Calculations on MgZnO₂ (space group Pmn2₁) with LDA yield a theoretical band gap of 1.8 eV. When Mg0.5Zn0.5O (alloy) is measured, the band gap is 4.5 eV (film). With r2SCAN, we obtain for CuHg2GaTe3S (space group Cm) an atomic volume of 29 Å3/atom. With PET-MAD-S 1.6 (machine-learned potential), we obtain for ScIn2N3 (space group P3m1) (+2% biaxial strain in the (0001) plane) an atomic volume of 16 Å3/atom. With PBEsol, we obtain for Ga₃AsBi₂ (space group P3m1) (in the unit cell of Ga₃AsSb₂) a DOS within ~0.2 eV of EF of 0.102 states/eV per atom. With PBEsol, we obtain for Ge2SiC (space group P-4m2) (+2.25% uniaxial strain along [110]) a DOS within ~0.2 eV of EF of 0.066 states/eV per atom, a strain energy of 3.725 meV atom⁻¹ and an axial stress under uniaxial loading (tensile positive) of 3.350 GPa. With PET-OMat-S (machine-learned potential), we obtain for Ga₅PAsSb₃ (space group R3m) (+1.5% strain applied along the [112̄0] axis) a strain energy of 1.398 meV atom⁻¹ and an axial stress under uniaxial loading (tensile positive) of 1.122 GPa. With PET-OMAD-S (machine-learned potential), we obtain for Hg₂Zn₅S₄Se₃ (space group R3m) a B0 of 63 GPa. Calculations on alpha-Ti with HSE06 (remark: without LO-TO splitting) yield a highest-frequency Γ mode without LO–TO splitting of 176 cm⁻¹. Calculations on Ag₃PS₄ (space group P4̄3m) with r2SCAN yield a crystallographic density Dx of 4.598 g/cm^3, a mean nearest-neighbour distance of 2.250 Å, an a of 5.587 Å and an Ag-site bond length averaged over the 4 nearest neighbours of 2.559 Å. Calculations on Al₄NP₂Bi (space group Pmm2) with PBEsol yield a formation energy from the elements of -0.3 eV/atom. Calculations on RuPt₂Ag (space group P4/mmm) with PET-OMAD-S (machine-learned potential) yield a VRH shear modulus G of 93.09 GPa, a Young's modulus (Voigt–Reuss–Hill average) of 243.7 GPa, an elastic stiffness coefficient c11 of 383.6 GPa, an elastic stiffness coefficient c12 of 114.2 GPa, an elastic stiffness coefficient c13 of 158.8 GPa and an elastic stiffness coefficient c33 of 286.6 GPa. With r2SCAN, we obtain for In₃AlPSb₃ (space group P3m1) (remark: without LO-TO splitting) a highest-frequency Γ mode without LO–TO splitting of 327 cm⁻¹. With r2SCAN, we obtain for Hf₂V₂N₃ (space group Imm2) a crystallographic density Dx of 10.33 g/cm^3, a mean nearest-neighbour distance of 2.079 Å, an a of 4.258 Å, a b lattice parameter of 4.391 Å, a c lattice constant of 8.612 Å and a mean radius of the first coordination shell around the vanadium site of 2.128 Å. Calculations on CaMg₂P₂ (space group P3̄m1) with r2SCAN (remark: without LO-TO splitting) yield a highest-frequency Γ mode without LO–TO splitting of 330 cm⁻¹. Calculations on L12 TiAl₃ (+0.5% (001) biaxial strain) with mBEEF yield a DOS within ~0.2 eV of EF of 0.550 states/eV per atom, an avg. Fermi velocity vF of 5.364 10⁵ m/s, a strain energy of 3.298 meV atom⁻¹ and an average in-plane normal stress (+ tensile, − compressive) of 1.595 GPa. With PBEsol, we obtain for MgNiTh₂N₄ (space group Pmm2) an atomic volume of 15 Å3/atom. With PET-OMat-S+D3(BJ) (machine-learned potential), we obtain for Na₂CuRhCl₆ (space group R3) (remark: doubtful: it relaxed to a cell whose proportions differ from the given one's by over 8%) a VRH shear modulus G of 9.44 GPa, a Young's modulus (Voigt–Reuss–Hill average) of 25.20 GPa, an elastic stiffness coefficient c11 of 54.17 GPa, an elastic stiffness coefficient c12 of 32.89 GPa, an elastic stiffness coefficient c13 of 15.86 GPa and an elastic stiffness coefficient c33 of 23.76 GPa. Calculations on Ba4SrTe5 (space group R-3m) (+1.2% uniaxial strain along [0001]) with PBEsol (remark: without LO-TO splitting) yield a highest-frequency Γ mode without LO–TO splitting of 144 cm⁻¹. With LDA, we obtain for Pd₃LiAg₂O₆ (space group P2/m) an atomic volume of 12 Å3/atom. Calculations on Mg₂Sc₆O (space group Fm3̄m) with PET-OMAD-S (machine-learned potential) yield a longitudinal acoustic velocity (polycrystalline average) of 5.971 km s⁻¹, a transverse sound velocity vt of the polycrystalline aggregate of 3.395 km s⁻¹ and a Debye temperature derived from elastic moduli of 412.6 K. With r2SCAN, we obtain for ScAsO₄ (space group Cmmm) a theoretical band gap of 1.5 eV. With r2SCAN, we obtain for TiGa2Al3 (space group P-4m2) a lowest Γ-point phonon frequency excluding acoustic modes (imaginary reported as negative) of 97.57 cm⁻¹. Calculations on Ba₂Ag (space group P3̄m1) with WC yield a lowest Γ-point phonon frequency excluding acoustic modes (imaginary reported as negative) of 60.63 cm⁻¹. With LDA, we obtain for CsKS (space group R3̄m) (remark: doubtful) a harmonic mean of the directional hole effective masses of 3.042 mₑ. Calculations on ScAl₇N₈ (space group P3m1) with HSE06 yield a theoretical band gap of 4.2 eV. Calculations on Co₂Cu₅Ni (space group P2/m) with r2SCAN yield a formation energy from the elements of 0.1 eV/atom. Calculations on Lu₄SnC₂P (space group P6̄m2) with BEEF-vdW yield a formation energy from the elements of -0.7 eV/atom. With PBEsol, we obtain for InGa2AlP4 (space group Pmm2) (remark: without LO-TO splitting) a highest-frequency Γ mode without LO–TO splitting of 437 cm⁻¹. With HSE06, we obtain for Rb₂TiF₆ (space group Fm3̄m) (in the unit cell of Cs₂TiF₆) a theoretical smallest valence-to-conduction band gap at the same k-point of 7.322 eV and a median optical excitation energy of 15.54 eV. With PBEsol, we obtain for LuWO₄ (space group Cmmm) a crystallographic density Dx of 9.409 g/cm^3, a mean nearest-neighbour distance of 1.988 Å, an a of 6.726 Å, a b lattice parameter of 6.850 Å, a c lattice constant of 3.239 Å and a Lu-site bond length averaged over the 6 nearest neighbours of 2.192 Å. With optB86b-vdW, we obtain for AgCuFe₂O₄ (space group P6̄m2) a DOS within ~0.2 eV of EF of 0.835 states/eV per atom, a spin polarization near the Fermi level of -96.84 % and a largest local magnetic moment (spin contribution) of 0.987 μB. With PBEsol, we obtain for Rb2HfCl2I4 (space group C2/m) (+0.5% uniaxial strain along [100]) an atomic volume of 37 Å3/atom.